First-principles data

Formula & Symmetry & Theory & E_f [eV/atom] \\
\hline
K3BO3 & P21/c & r2SCAN+rVV10 & -2.14 \\
SrIrBe2 & R-3m & r2SCAN & -0.36 \\